Computed values

Within r²SCAN ΔSCF on HSE06 geometries, a Si atom (bonded to 2 O at 1.59 to 1.61 Å, 1 Cl at 2.10 Å and 1 Si at 2.38 Å; bonded to the added Cl; 0.6 Å into the Si from the interface) at a regular Si-Si bond with added H and Cl (charge 0; 1.0 Å into the Si from the interface) in a stack of SiO2 on Si(001) (model 2) (remark: atoms' shifts narrowly missed their lab check; one small model of the interface; the frozen core made Si's shifts 12% too large in test molecules) is found to have a Si 2p core-level shift relative to the mean binding energy inside defect-free Si of 2.75 eV.